DFT results

RPBE//r2SCAN+rVV10 run on bare TiN(100), reaction Et2S → C4H9S* + H* (by C-H scission, on the surface's metal atoms; Et2S = diethyl sulfide), 1.16 nm² cell (remark: r2SCAN+rVV10 missed its lab check on barriers) finished: activation barrier (from the adsorbed state) = 1.91 eV, transition-state energy (relative to the separated reactants) = 1.97 eV